amorphous Si3N4 with 4.3 NH2 and 4.3 NH per nm² versus amorphous SiO2 with 4.1 OH per nm², initial uptake of bis(tert-butylimido)bis(dimethylamido)molybdenum with no inhibitor, precursor at 10 Pa by transition-state theory on ωB97M-V//r²SCAN+rVV10 (no better than guessing on published processes) (remark: r2SCAN+rVV10 missed its lab check on sticking probabilities; first steps on ideal surfaces, not a film's selectivity; one patch of a glass that a learned potential made; the slab has a lower form; this approach missed its lab check on selectivity; uptake on SiO2 may be too high) → log10(R_Si$_{3}$N$_{4}$/R_SiO$_{2}$) for uptake at 150 °C -4.6, log10(R_Si$_{3}$N$_{4}$/R_SiO$_{2}$) for uptake at 250 °C -5.4, log10(R_Si$_{3}$N$_{4}$/R_SiO$_{2}$) for uptake at 350 °C -6.0